Calculated properties

Compound  Symmetry  Theory  Remark  Hole effective mass (harmonic mean over directions) [mₑ]
BeHgPb2S4  No. 111  DFT (PBEsol)  doubtful: the gap is so narrow that the bands may be inverted  0.516